First-principles data

## h-BN, K interstitial defect
HSE results
remark: a lower state may be missing; this method missed its lab check on levels
ZPL for capture of a valence-band hole (initial charge state 0): 5.08 eV
Franck-Condon shift dFC for capture of a hole by a center of charge 0: 0.51 eV
⟨ħω⟩ (h⁺ capture, initial q = 0): 90 meV
classical hole capture barrier (q = 0): 10.34 eV
photoluminescence peak energy for radiative recombination of a valence-band hole with the defect in charge state 0: 4.57 eV
emission FWHM at 300 K for hole capture in charge state 0: 0.52 eV